First-principles data

At the optB86b-vdW on r²SCAN geometries level, Ga dissolved in tantalum nitride [P$\bar{6}$m2] (chemical-potential range limited by precipitation of the pure elements or by vacancies forming spontaneously, without other compounds as competing phases) (remark: not checked against measurements) shows a Q$_{int}$ (equilibrium, Ta-rich, from the most stable site) of 8.83 eV and a Q$_{int}$ (equilibrium, N-rich, from the most stable site) of 11.50 eV.
According to PBEsol on r²SCAN geometries, Sn dissolved in titanium disilicide [Cmcm] (chemical-potential range limited by precipitation of the pure elements or by vacancies forming spontaneously, without other compounds as competing phases) (remark: not checked against measurements) has a Q$_{int}$ (equilibrium, Ti-rich, from the most stable site) of 7.67 eV and a Q$_{int}$ (equilibrium, Si-rich, from the most stable site) of 6.66 eV.
According to RPBE on r²SCAN geometries, Rh dissolved in ditantalum nitride [P$\bar{3}$1m] (chemical-potential range limited by precipitation of the pure elements or by vacancies forming spontaneously, without other compounds as competing phases) (remark: not checked against measurements; a lower, disordered structure isn't counted; this route is in doubt) has a Q$_{int}$ (equilibrium, Ta-rich, from the most stable site) of 4.71 eV and a Q$_{int}$ (equilibrium, N-rich, from the most stable site) of 5.88 eV.
According to r²SCAN, Mn dissolved in zirconium diboride [P6/mmm] (chemical-potential range limited by precipitation of the pure elements or by vacancies forming spontaneously, without other compounds as competing phases) (remark: not checked against measurements; may not be converged with the cell's size; this route is in doubt) has a Q$_{int}$ (equilibrium, Zr-rich, from the most stable site) of 6.59 eV and a Q$_{int}$ (equilibrium, B-rich, from the most stable site) of 9.79 eV.
At the RPBE on r²SCAN geometries level, Pt dissolved in vanadium nitride [P$\bar{6}$m2] (chemical-potential range limited by precipitation of the pure elements or by vacancies forming spontaneously, without other compounds as competing phases) (remark: not checked against measurements) shows a Q$_{int}$ (equilibrium, V-rich, from the most stable site) of 8.29 eV and a Q$_{int}$ (equilibrium, N-rich, from the most stable site) of 10.24 eV.
According to optB86b-vdW on r²SCAN geometries, dissolved Ir in WC [P-6m2] (rich limits set by the pure elements or spontaneous vacancies, ignoring other compounds) (remark: not checked against measurements) has a Q$_{int}$ (equilibrium, W-rich, from the most stable site) of 10.29 eV and a Q$_{int}$ (equilibrium, C-rich, from the most stable site) of 10.78 eV.
At the r²SCAN level, dissolved Fe in HfB2 [P6/mmm] (rich limits set by the pure elements or spontaneous vacancies, ignoring other compounds) (remark: not checked against measurements; may not be converged with the cell's size; this route is in doubt) shows a Q$_{int}$ (equilibrium, Hf-rich, from the most stable site) of 6.89 eV and a Q$_{int}$ (equilibrium, B-rich, from the most stable site) of 9.00 eV.
According to PBEsol on r²SCAN geometries, Ge dissolved in ruthenium monosilicide [Pm$\bar{3}$m] (chemical-potential range limited by precipitation of the pure elements or by vacancies forming spontaneously, without other compounds as competing phases) (remark: not checked against measurements) has a Q$_{int}$ (equilibrium, Ru-rich, from the most stable site) of 8.10 eV and a Q$_{int}$ (equilibrium, Si-rich, from the most stable site) of 7.18 eV.
According to r²SCAN, dissolved Pd in Mo3Si [Pm-3n] (rich limits set by the pure elements or spontaneous vacancies, ignoring other compounds) (remark: not checked against measurements) has a Q$_{int}$ (equilibrium, Mo-rich, from the most stable site) of 7.21 eV and a Q$_{int}$ (equilibrium, Si-rich, from the most stable site) of 6.37 eV.